DFT-r2SCAN predicts that Nb2Ge (space group I4/mmm) has an average Bader charge of Nb of 0.69 e and an average Bader charge of Ge of -1.39 e.

DFT-r2SCAN gives Mg6Sb2PN (space group Fm-3m) a calculated band-gap energy of 1.10 eV.

DFT-r2SCAN predicts that Ba3Rh4Sn4 (space group I-43m) has a plasma frequency ωp of 2.09 eV, a √⟨v_F²⟩ of 2.97 ×10⁵ m/s and a bulk resistivity × electron mean free path of 38.0 ×10⁻¹⁶ Ω m².

DFT-r2SCAN gives BaSrH2F6 (space group C2/c) a splitting of the top two valence bands of 0.00 eV.

DFT-r2SCAN gives HfTiC2 (space group R-3m) a magnitude of CQ(Ti) of 2.34 MHz, a highest ν_NQR(Ti) of 0.502 MHz, an EFG tensor eigenvalue Vzz for C of 0.06 ×10²¹ V/m² and a C-site field-gradient asymmetry parameter of 0.00.

r²SCAN+rVV10 gives K2ThI6 (space group P-31m) an EFG tensor eigenvalue Vzz for K of 0.41 ×10²¹ V/m², a K-site field-gradient asymmetry parameter of 0.00, a magnitude of CQ(K) of 0.605 MHz, a highest ν_NQR(K) of 0.302 MHz, an EFG tensor eigenvalue Vzz for Th of -0.90 ×10²¹ V/m² and a Th-site field-gradient asymmetry parameter of 0.00.

DFT-r2SCAN gives Ti2CTe (space group P63/mmc) an ε″ (interband, 0.5 eV) of 64, an ε″ (interband, 0.75 eV) of 45, an ε″ (interband, 1 eV) of 34, an ε″ (interband, 1.25 eV) of 28, an ε″ (interband, 1.5 eV) of 19 and an ε″ (interband, 2 eV) of 13.

DFT-HSE06 gives Sr6YFe(BO3)6 (space group R-3) a calculated band-gap energy of 3.86 eV.

DFT-HSE06 predicts that ZnMnPa2O8 (space group C2) has a calculated band-gap energy of 3.14 eV.

DFT-r2SCAN gives La2AgAl3 (space group P63/mmc) a La 5d orbital occupancy per atom of 2.4, a barycentre of the filled part of the La 5d band referenced to the Fermi energy of -1.93 eV, a La 4f orbital occupancy per atom of 0.2, a barycentre of the filled part of the La 4f band referenced to the Fermi energy of -1.29 eV, an Ag 4d orbital occupancy per atom of 9.7 and a barycentre of the filled part of the Ag 4d band referenced to the Fermi energy of -5.23 eV.

DFT-r2SCAN gives Zr2Co3Al (space group P63/mmc) a perceptual lightness L* of 82, a CIELAB a* of -1, a yellowness (b*) of 1 and a C* of 1.

r²SCAN+rVV10 predicts that Sn6Te3Se2S (space group C2/m) has a barycentre of the filled part of the Te 5p band referenced to the Fermi energy of -3.38 eV, a Se 4p orbital occupancy per atom of 4.5, a barycentre of the filled part of the Se 4p band referenced to the Fermi energy of -3.74 eV, a S 3p orbital occupancy per atom of 4.6 and a barycentre of the filled part of the S 3p band referenced to the Fermi energy of -3.89 eV.

DFT-r2SCAN gives Ir-193 Moessbauer spectrometry of Ba2NiIr3O12 (space group C2/m) an average Mössbauer isomer shift (IS) referenced to iridium metal of 0.42 mm/s.

r²SCAN+rVV10 gives CsNbS4 (space group C2/c) a me* at 7° from the ab-plane normal of 0.45 m0, an electron mass 7° off the a-axis of 2.8 m0 and an electron effective mass along the b axis of 19 m0.

DFT-r2SCAN gives BaRh4P2 (space group P42/mnm) a plasma frequency ωp of 3.93 eV, a √⟨v_F²⟩ of 4.23 ×10⁵ m/s, a bulk resistivity × electron mean free path of 14.0 ×10⁻¹⁶ Ω m², a smallest principal plasma frequency of 2.70 eV, a maximum Drude plasma frequency of 5.64 eV and a resistivity × MFP along the best axis of 6.93 ×10⁻¹⁶ Ω m².

DFT-r2SCAN predicts that Y2Pt9Cu (space group P4/mmm) has a ρλ product along the least favorable axis of 21.6 ×10⁻¹⁶ Ω m².